{"formula": "La₅Os₂O₁₂", "sg": "C2/m, no. 12", "case": "189Os Mössbauer spectroscopy", "xc": "r2SCAN", "δ(Os) relative to the ¹⁸⁹Ir source [mm/s]": 0.45}
{"formula": "VNi₃Ir", "sg": "Cm, no. 8", "xc": "r2SCAN", "plasma energy [eV]": 3.20, "√⟨v_F²⟩ [×10⁵ m/s]": 2.08, "ρλ [×10⁻¹⁶ Ω m²]": 11.9, "minimum unscreened plasma frequency [eV]": 2.99, "maximum Drude plasma frequency [eV]": 3.33, "resistivity × MFP along the best axis [×10⁻¹⁶ Ω m²]": 10.7}
{"formula": "Rb5AtCl4", "sg": "C2/m", "xc": "r2SCAN+rVV10", "electron effective mass along a direction 3° from [101̄] [mₑ]": 0.39, "electron effective mass perpendicular to that direction [mₑ]": 0.40}
{"formula": "Y₂CoCuGe₄", "sg": "Amm2, no. 38", "xc": "r2SCAN", "C44 [GPa]": 46.0, "C55 [GPa]": 52.7, "C66 [GPa]": 50.1}
{"formula": "Dy3(SeO3)4F", "sg": "P63mc", "xc": "r2SCAN", "minimum selenium–oxygen bond distance d_min [Å]": 1.69, "minimum dysprosium–oxygen bond distance d_min [Å]": 2.32, "minimum dysprosium–fluorine bond distance d_min [Å]": 2.33}
{"formula": "CsSrNbSe₄", "sg": "P2₁/m, no. 11", "xc": "r2SCAN+rVV10", "minimum niobium–selenium bond distance d_min [Å]": 2.39, "minimum strontium–selenium bond distance d_min [Å]": 3.15, "minimum cesium–selenium bond distance d_min [Å]": 3.58}
{"formula": "LiBaGaF6", "sg": "P312", "xc": "HSE06", "computed bandgap [eV]": 8.68}
{"formula": "SnNbI₆", "sg": "C2/m, no. 12", "xc": "HSE06", "maximum magnitude of the atomic-sphere moment μ(Nb) [μB]": 0.83}
{"formula": "NiPdAg", "sg": "P4/nmm, no. 129", "xc": "r2SCAN", "reflectance at a wavelength of 450 nm [%]": 61, "reflectance at a wavelength of 550 nm [%]": 64, "reflectance at a wavelength of 633 nm [%]": 65, "reflectance at a wavelength of 650 nm [%]": 66}
{"formula": "Y₂Pd₃Au₂", "sg": "C2/m, no. 12", "xc": "r2SCAN", "remark": "metallic, and in good metals electrons carry most of the heat", "K/G": 2.91, "P-wave velocity VP [km s⁻¹]": 3.88, "shear-wave speed cs [km s⁻¹]": 1.88, "mean sound velocity vm [km s⁻¹]": 2.12, "TD [K]": 237, "glass limit of κ_lat [W/m·K]": 0.60}
{"formula": "CrCo₂Ir", "sg": "Amm2, no. 38", "xc": "r2SCAN", "volume [A^3/atom]": 12.3}
{"formula": "Ca₅Sn₃O", "sg": "I4/mcm, no. 140", "xc": "r2SCAN", "plasma energy [eV]": 1.99, "√⟨v_F²⟩ [×10⁵ m/s]": 3.10, "ρλ [×10⁻¹⁶ Ω m²]": 42.1, "minimum unscreened plasma frequency [eV]": 1.67, "maximum Drude plasma frequency [eV]": 2.52, "resistivity × MFP along the best axis [×10⁻¹⁶ Ω m²]": 27.4}
{"formula": "Ti₅NbCo₆", "sg": "Immm, no. 71", "xc": "r2SCAN", "total magnetic moment per atom [Bohr magnetons per atom]": 0.55}
{"formula": "Y₂NiRh", "sg": "Amm2, no. 38", "xc": "r2SCAN", "real relative permittivity (n² − k²) at 633 nm": -4.2, "imaginary part of the dielectric constant at a wavelength of 633 nm": 26}
{"formula": "KFeP₂S₇", "sg": "C2, no. 5", "xc": "r2SCAN", "total magnetic moment per atom [Bohr magnetons per atom]": 0.00}
{"formula": "LiPaPt₆", "sg": "P4/mmm, no. 123", "xc": "r2SCAN", "average atomic basin volume of lithium from Bader analysis [Å³]": 3.2, "average atomic basin volume of protactinium from Bader analysis [Å³]": 15.9, "average atomic basin volume of platinum from Bader analysis [Å³]": 18.4}
{"formula": "KNaMg2Sb2", "sg": "P4mm", "xc": "HSE06", "computed smallest direct gap [eV]": 1.66, "computed Eg (with SOC) [eV]": 1.43, "computed min. direct gap (incl. SOC) [eV]": 1.45}
{"formula": "TbBr₂Cl", "sg": "C2/m, no. 12", "xc": "HSE06", "remark": "4f levels left out", "computed bandgap [eV]": 5.01}
{"formula": "Ba₃B₂Se₆", "sg": "C2/m, no. 12", "xc": "r2SCAN+SOC", "valence-band spin-splitting energy [meV]": 0.00, "valence-band spin-splitting coefficient α [eV Å]": 0.00, "spin-splitting energy ΔE (CB) [meV]": 0.00, "CB spin-splitting coefficient α [eV Å]": 0.00}
{"formula": "Mg3Pt3In2", "sg": "P63/mcm", "xc": "r2SCAN", "plasma energy [eV]": 4.70, "√⟨v_F²⟩ [×10⁵ m/s]": 6.69, "ρλ [×10⁻¹⁶ Ω m²]": 16.7, "minimum unscreened plasma frequency [eV]": 4.67, "maximum Drude plasma frequency [eV]": 4.76, "resistivity × MFP along the best axis [×10⁻¹⁶ Ω m²]": 16.6}
{"formula": "W2N3", "sg": "Cm", "xc": "r2SCAN", "volume [A^3/atom]": 10.9}
{"formula": "FeNiIr", "sg": "Imm2, no. 44", "xc": "r2SCAN", "average partial charge on iron by Bader partitioning [e]": 0.64, "average partial charge on nickel by Bader partitioning [e]": 0.06, "average partial charge on iridium by Bader partitioning [e]": -0.70}
{"formula": "C₁₈H₃₀O₂", "sg": "P1̄, no. 2", "xc": "r2SCAN+rVV10", "minimum carbon–hydrogen bond distance d_min [Å]": 1.08, "minimum carbon–oxygen bond distance d_min [Å]": 1.37, "smallest carbon–carbon separation d_min [Å]": 1.39}
{"formula": "Y6InAs2Se3", "sg": "C2/m", "xc": "r2SCAN+rVV10", "unscreened Drude plasma frequency ħω_p [eV]": 3.14, "minimum principal-axis bare plasma energy ħω_p,min [eV]": 2.98, "ħω of the lowest plasmon [eV]": 15.96, "total solar absorptance of an opaque surface [%]": 60, "visible light transmittance of a 10 nm film [%]": 52, "spectral width of the hyperbolic regime [eV]": 0.00}